{"compound": "orthorhombic Ca1 H1 N1 Sr1", "space_group": "Imma", "method": "MS2", "energy relative to the composition-weighted average of Sr2NH and Ca2NH in their Fd-3m forms [meV atom⁻¹]": 22.54}